Calculated properties

Within HSE06+D3(BJ), Li2O in Fm-3m (+3.6% biaxial strain in the (110) plane) is found to have a calculated smallest valence-to-conduction band gap at the same k-point of 6.554 eV.